First-principles data

Crystal; Symmetry; Case; Method; Remark; Result
In6GaAs6Sb; R3m; -; PET-OMAD-S (machine-learned potential); -; "arithmetic mean of the Voigt and Reuss shear moduli 25.18 GPa; isotropic Young's modulus in the Voigt–Reuss–Hill (VRH) scheme 65.13 GPa; elastic stiffness coefficient c11 89.39 GPa; elastic stiffness coefficient c12 34.59 GPa; elastic stiffness coefficient c13 31.07 GPa; elastic stiffness coefficient c33 100.2 GPa"
Rb2K2MgP2; R-3m; -; PET-OMat-S (machine-learned potential); -; ΔHf -0.3 eV atom⁻¹
Mg3Zn3Se4Te2; P3m1; -; HSE; -; ΔHf -1.0 eV atom⁻¹
Be2Zn5S7; R3m; +2% biaxial strain in the (0001) plane; HSE; -; lattice strain Δd/d0 of the (0001) planes -1.050 %
Hf2Nb3MoC4; P3m1; fixed Ti2Nb3MoC4 cell; rMS-RPBEl; -; DOS within ~0.2 eV of EF 0.640 states/eV per atom
CaMgCo2Si2; P-3m1; -; TPSS; -; "DOS within ~0.2 eV of EF 0.491 states/eV per atom; spin polarization near the Fermi level -6.18 %; largest on-site spin moment 0.447 Bohr magnetons"
InAl5Sb6; Pm; +1% biaxial strain in the (001) plane; mBJ; -; theoretical smallest valence-to-conduction band gap at the same k-point 1.570 eV
Ag5Si; Amm2; under uniaxial strain of +3% in the [100] direction; r²SCAN; -; "a-axis length 4.825 angstrom; b lattice parameter 2.848 angstrom; cell length c 14.91 angstrom; crystallographic density Dx 9.195 g cm⁻³; nearest-neighbor distance averaged over all atoms 2.831 angstrom; shortest Si–neighbor distance in the first coordination shell 2.819 angstrom"
PbCuO2; Cmmm; -; PBEsol+DMFT; -; "max. long-lived d moment (PM state) 0.766 Bohr magnetons; largest equal-time local magnetic moment of any d shell 0.914 Bohr magnetons"
MgAu2Ga; P63/mmc; -; GGA-PBEsol; -; DOS within ~0.2 eV of EF 0.219 states/eV per atom
RuCu3Al8; C222; -; MACE-MPA-0 (machine-learned potential); -; "arithmetic mean of the Voigt and Reuss shear moduli 44.83 GPa; isotropic Young's modulus in the Voigt–Reuss–Hill (VRH) scheme 119.4 GPa; isotropic Poisson ratio (VRH) 0.332; speed of sound (longitudinal, polycrystalline) 6.198 km s⁻¹; transverse acoustic velocity vT in polycrystalline form 3.108 km s⁻¹; Debye characteristic temperature from elastic data 419.6 K"
InGa5P3Sb3; P3m1; -; PET-OMat-S (machine-learned potential); -; lowest zone-centre optic mode frequency (negative when imaginary) 27.39 1/cm
W4ReMo3Sn4; Amm2; -; HSE; -; atomic volume 18 A^3/atom
Ca4N2Se; Cmcm; -; HSE; -; "a-axis length 3.730 angstrom; b lattice parameter 12.25 angstrom; cell length c 12.16 angstrom; crystallographic density Dx 3.196 g cm⁻³; nearest-neighbor distance averaged over all atoms 2.489 angstrom; shortest N–neighbor distance in the first coordination shell 2.379 angstrom"
CoNi2Se4; C2/m; +1% biaxial strain in the (010) plane; GGA-PBEsol; -; atomic volume 16 A^3/atom
HfSnSe2Te2; P3m1; pressurized to 6 GPa; rev-vdW-DF2; -; atomic volume 25 A^3/atom
TiWAl10; P312; +1.5% biaxial strain in the (0001) plane; GGA-PBEsol; -; "a-axis length 4.976 angstrom; cell length c 8.881 angstrom; crystallographic density Dx 4.374 g cm⁻³; nearest-neighbor distance averaged over all atoms 2.755 angstrom; shortest Ti–neighbor distance in the first coordination shell 2.786 angstrom; maximum distance from Ti to its first-shell neighbors 2.873 angstrom"
FeC4O4; Ibam; +2% [100] uniaxial strain, lateral dimensions fixed; rev-vdW-DF2; -; "directionally averaged hole effective mass (harmonic mean) 2.477 m_e; strain energy per atom -0.003 meV per atom; axial stress under uniaxial loading (tensile positive) 0.378 GPa"
ψ-Au3In2; -; -; LDA (VWN); -; DOS within ~0.2 eV of EF 0.282 states/eV per atom
C10O10Re2; C2/c; -; vdW-DF2; doubtful; average electron effective mass 2.31 m_e
Ag5Sn2; P-1; -; vdW-DF-cx; -; DOS within ~0.2 eV of EF 0.317 states/eV per atom
MgTaCu4; F-43m; -; EAM (force field); -; atomic volume 14 A^3/atom
Fr3RbCu4; Pmmm; -0.5% (001) biaxial strain; r²SCAN; -; maximum distance from Cu to its first-shell neighbors 4.407 angstrom
HfFe2Pd9; P4/mmm; -1% (110) biaxial strain; GGA-PBEsol; -; theoretical band gap 0.0 eV